With RPBE, we obtain for a Co dopant on a Fe site (site 1 of 2) in LaBiFe₂O₆ (R3, no. 146) (1 in 6) a total magnetic moment per cell of 1 Bohr magnetons and a largest atomic spin magnetic moment of 3.717 Bohr magnetons.
With DFT (PBE), we obtain for a N dopant on a S site (site 3 of 4) in ordered W₀.₅Mo₀.₅SSe (Pm, no. 6) (12.5% N) (remark: doubtful) a total magnetic moment per cell of 0.000 Bohr magnetons and a largest atomic spin magnetic moment of 0.000 Bohr magnetons.
With r2SCAN meta-GGA, we obtain for a Fe dopant on a Ga site in ordered In₀.₇₅Ga₀.₂₅P (Amm2, no. 38) (1 in 4) a total magnetic moment per cell of 5 Bohr magnetons and a largest atomic spin magnetic moment of 3.400 Bohr magnetons.
With r2SCAN meta-GGA, we obtain for a neutral F self-interstitial in ReO3-type AlF₃ (32-atom cell) (remark: doubtful) a total magnetic moment per cell of 1 Bohr magnetons.
With DFT (PBE), we obtain for a Nb dopant on a Hf site in ordered Hf₀.₅Zr₀.₅Se₂ (P3̄m1, no. 164) (under +1.5% of biaxial strain in the (0001) plane, 1 in 4) (remark: doubtful) a total magnetic moment per cell of 0.000 Bohr magnetons and a largest atomic spin magnetic moment of 0.000 Bohr magnetons.
With DFT (PBEsol), we obtain for a neutral N self-interstitial in ordered In₀.₂₅Ga₀.₂₅Al₀.₅N (P4̄2m, no. 111) (32-atom cell) a total magnetic moment per cell of 1 Bohr magnetons and a largest atomic spin magnetic moment of 0.224 Bohr magnetons.
Calculations on a N dopant on a S site (site 3 of 7) in CdS (R3m, no. 160) (14.3% N) with DFT-LDA (remark: doubtful: the moment doesn't fit the electron count, so bands are partly filled on this k-mesh) yield a total magnetic moment per cell of 0.633 Bohr magnetons and a largest atomic spin magnetic moment of 0.488 Bohr magnetons.
With DFT (PBEsol), we obtain for a neutral vacancy on the Ge sublattice (site 5 of 6) in ordered Si₀.₅Ge₀.₅ (Cm, no. 8) (36-atom cell) (remark: doubtful) a total magnetic moment per cell of 0.206 Bohr magnetons and a largest atomic spin magnetic moment of 0.035 Bohr magnetons.
Calculations on a neutral Al vacancy in In3Al2P5 (Imm2) (30-atom cell) with DFT (PBE) (remark: doubtful) yield a total magnetic moment per cell of 0.480 Bohr magnetons and a largest atomic spin magnetic moment of 0.168 Bohr magnetons.
With PBE+D3(BJ), we obtain for Cl substituting for Se in VSe2 (P-3m1) (under +1.5% of biaxial strain in the (0001) plane, 1 in 16) (remark: doubtful) a total magnetic moment per cell of 0.423 Bohr magnetons.
With DFT-LDA, we obtain for Si substituting for As in HZn2AsO5 (P-1) (1 in 4) (remark: doubtful) a total magnetic moment per cell of 0.479 Bohr magnetons and a largest atomic spin magnetic moment of 0.075 Bohr magnetons.
With DFT (PBE), we obtain for a neutral Mg-on-Si antisite in Mg₂SiO₄ (Fd3̄m, no. 227) (56-atom cell) a total magnetic moment per cell of 2 Bohr magnetons and a largest atomic spin magnetic moment of 0.221 Bohr magnetons.
Calculations on an Ag dopant on a Hf site in TiHf₂O₆ (C222, no. 21) (25% Ag) with DFT (PBEsol) yield a total magnetic moment per cell of 1 Bohr magnetons and a largest atomic spin magnetic moment of 0.206 Bohr magnetons.
With DFT-LDA, we obtain for a neutral Ru vacancy in KBa3Ru2O9 (P63/mmc) (30-atom cell) a total magnetic moment per cell of 7.98 Bohr magnetons and a largest atomic spin magnetic moment of 1.398 Bohr magnetons.
With r²SCAN+rVV10, we obtain for Pb substituting for Na (site 1 of 2) in Na2H6SeSO10 (P1) (1 in 4) a total magnetic moment per cell of 1 Bohr magnetons and a largest atomic spin magnetic moment of 0.238 Bohr magnetons.
With DFT (PBEsol), we obtain for a neutral Li-on-In antisite in LiInO2 (I41/amd) (under +1.2% of biaxial strain in the (001) plane, 32-atom cell) a total magnetic moment per cell of 1.999 Bohr magnetons and a largest atomic spin magnetic moment of 0.190 Bohr magnetons.
With PBE+D3(BJ), we obtain for a neutral Se-on-Mo antisite (site 1 of 3) in ordered W₀.₂₅Mo₀.₇₅S₀.₇₅Se₁.₂₅ (P3m1, no. 156) (36-atom cell) (remark: doubtful) a total magnetic moment per cell of 0.240 Bohr magnetons and a largest atomic spin magnetic moment of 0.086 Bohr magnetons.
With PBE+D3(BJ), we obtain for a Sb dopant on a Te site in a sheet of GaTe (1 in 18) (remark: doubtful: the moment doesn't fit the electron count, so bands are partly filled on this k-mesh) a total magnetic moment per cell of 0.500 Bohr magnetons and a largest atomic spin magnetic moment of 0.068 Bohr magnetons.
Calculations on a neutral vacancy on the Si sublattice in ordered Ge₀.₅Si₀.₅O₂ (P2₁/c, no. 14) (36-atom cell) with DFT (PBE) (remark: doubtful: the moment doesn't fit the electron count, so bands are partly filled on this k-mesh) yield a total magnetic moment per cell of 3.604 Bohr magnetons and a largest atomic spin magnetic moment of 0.492 Bohr magnetons.
Calculations on a neutral Hf vacancy in monoclinic HfO2 (P21/c) (24-atom cell) with DFT-LDA yield a total magnetic moment per cell of 4 Bohr magnetons and a largest atomic spin magnetic moment of 0.503 Bohr magnetons.
Calculations on a neutral In vacancy in InAlPAs (P3m1) (36-atom cell) with DFT (PBE) (remark: doubtful) yield a total magnetic moment per cell of 0.499 Bohr magnetons and a largest atomic spin magnetic moment of 0.102 Bohr magnetons.
With PBE+D3(BJ), we obtain for S substituting for Br (next to 2 Hg) in CdHgBr4 (P-4m2) (under +0.75% of biaxial strain in the (001) plane, 1 in 16) a total magnetic moment per cell of 1 Bohr magnetons and a largest atomic spin magnetic moment of 0.450 Bohr magnetons.
Calculations on a Co dopant on a Li site in LiNO₃ (R3̄c, no. 167) (1 in 8) with LAK yield a total magnetic moment per cell of 2 Bohr magnetons and a largest atomic spin magnetic moment of 2.293 Bohr magnetons.
Calculations on a neutral Sc-on-Sr antisite in Sr₂ScVO₆ (I4/m, no. 87) (30-atom cell) with r2SCAN meta-GGA yield a total magnetic moment per cell of 1 Bohr magnetons and a largest atomic spin magnetic moment of 0.561 Bohr magnetons.